Calculated properties

- CH3C(C)CHC(C)C/Ru(0001): RPBE//rev-vdW-DF2 (remark: the same calculation in rev-vdW-DF2 missed its lab check) formation energy (against CH4(g) and H2(g)) 9.22 eV
- gaseous LuH3, name: lutetium trihydride: ωB97M-V//ωB97X-D3(BJ) Lu 6s share of the extra electron's orbital in the relaxed anion 26 %, Lu 5d share of the extra electron's orbital in the relaxed anion 16 %, H 1s share of the extra electron's orbital in the relaxed anion 12 %, share of the extra electron's orbital in the relaxed anion that lies outside the free atoms' occupied shells 46 %, root-mean-square radius of the extra electron's orbital in the relaxed anion 2.5 Å
- electron-induced cleavage of a free Al(SiH3)Cl2 molecule into neutral AlCl2, the SiH3⁺ fragment ion and 2 outgoing electrons: PBE0-D3(BJ)//ωB97X-D3(BJ) (remark: not checked against measurements) thermochemical threshold energy at 0 K 11.14 eV
- three-layer MoS2/WS2/WS2 vdW heterostack with MoS2 at the bottom and stacking order AbA-CaC-AbA, bottom-up stacking notation, uppercase anions, strained into a commensurate 1×1 cell: optB86b-vdW (remark: not checked against measurements) valence band maximum relative to the vacuum above -5.453 eV, conduction band minimum relative to the vacuum above -4.345 eV